Calculated properties

Compound  Symmetry  Case  Method  Remark  Result
AlFeO2Sr6  Fm-3m  -0.5% uniaxial strain along [111]  PBEsol  -  density of electronic states g(E) within roughly 0.2 eV on either side of the Fermi level 1.115 states/eV per atom; spin polarisation near the Fermi level -61.10 %; maximum local spin moment 2.757 Bohr magnetons; E_strain 0.135 meV/atom; uniaxial stress (+ tensile, − compressive) -0.376 GPa
Al2MoZn  I-4m2  -  PBEsol  doubtful: the average over energy may be far from the value at the Fermi level itself, and can even change the other way  density of electronic states g(E) within roughly 0.2 eV on either side of the Fermi level 0.139 states/eV per atom